{"formula": "SiHCl2* → SiCl2* + H* step on the Ni-terminated δ-Ni2Si(100) slab (axes b < a < c)", "xc": "rev-vdW-DF2", "transition-state Si–H bond length for the bond being broken [Å]": 2.29, "transition-state imaginary-mode wavenumber with immobile slab atoms, sign dropped [cm^-1]": 489, "q_Bader(ads) at the TS [e]": 0.01, "ZPE difference between transition state and initial state [eV]": -0.06}